Computed values

AgHg2GaTe4 in I-42m by r2SCAN meta-GGA → K_0 43 GPa
Al1 Ga1 Gd1 in #187 by r2SCAN meta-GGA → K_0 72 GPa
Bi3 O1 Se3 in #176, (20-21) slab by r2SCAN+rVV10 (remark: perhaps lowered by a distortion) → E_surf 0.33 J m⁻²
Hf1 Na2 Se3 in #12 by r2SCAN+rVV10 → ρ 5.49 g/cm3, decomposition energy (negative if stable) -130 meV per atom, E_coh per atom 4.37 eV/atom
Mg2 O3 Sr1 in #71 by HSE06 hybrid DFT → calculated smallest direct gap 4.99 eV, calculated E_g^SOC 4.99 eV, ρ 4.19 g/cm3, decomposition energy (negative if stable) 70 meV per atom
stannite-type CuZn2InS4 by r2SCAN+rVV10 → K_0 79 GPa
Bi5 O12 Ru2 in #12 by r2SCAN meta-GGA → total magnetic moment per atom 0.00 Bohr magnetons per atom
Fe1 Ga1 Mn4 in #12, (201) slab by r2SCAN meta-GGA → E_surf 1.83 J m⁻²
Mn2Ni in Pnma by r2SCAN, by a search for non-collinear orders → net magnetic moment (non-collinear calculation) 0.00 μB per formula unit
Ga8 Ru1 Sc2 in #123, (113) slab by RPBE → non-dissociative N2 adsorption energy with the RPBE functional -0.51 eV
Ta4SiTe4 in Pbam by r2SCAN+rVV10, for its lowest face → E_surf 0.15 J m⁻², work function Φ 4.87 eV
GaAlTe2Se in Cc by HSE06 hybrid DFT → enthalpy of formation -0.61 eV/atom
Ga1 S2 in #12 by r2SCAN+rVV10 → ρ 3.83 g/cm3, decomposition energy (negative if stable) 151 meV per atom, E_coh per atom 3.59 eV/atom
Ba2 O6 Te1 Zn1 in #225, (100) slab by r2SCAN meta-GGA → E_surf 1.19 J m⁻²
Mg3 Se1 Te2 in #9 by HSE06 hybrid DFT → total magnetic moment per atom 0.00 Bohr magnetons per atom
Ni1 Pr1 Zn1 in #189, (11-20) slab, without spin polarization by r2SCAN meta-GGA → E_surf 1.16 J m⁻²
Ag1 Al3 As2 Te2 in #115 by HSE06 with spin-orbit coupling where it matters, at 300 K → valence-band DOS effective mass m_d* from HSE06 1.07 mₑ
Ga2TiO5 in Cmcm, (011) surface by r2SCAN meta-GGA → E_surf 0.85 J m⁻²
Al2 Hf6 N1 in #225 by r2SCAN meta-GGA → ρ 11.33 g/cm3, decomposition energy (negative if stable) 108 meV per atom, E_coh per atom 6.17 eV/atom, DOS at E_F 0.90 per eV per atom
Co2 Nb3 Si1 in #227, (110) slab by the study of adsorption in BEEF-vdW (on RPBE's structures) → σ_BEEF-vdW(ΔE_ads(H)) 0.06 eV
Be1 Cu2 S4 Sn1 in #121 by r2SCAN+rVV10 → total magnetic moment per atom 0.00 Bohr magnetons per atom
Al1 Ni1 Ta1 in #216 by r2SCAN meta-GGA → ρ 9.39 g/cm3, E_coh per atom 5.78 eV/atom
Ba3Sc2O6 in I4/mmm by r2SCAN meta-GGA → enthalpy of formation -3.33 eV/atom
La4Ir2Cl in R-3m by r2SCAN meta-GGA → total magnetic moment per atom 0.00 Bohr magnetons per atom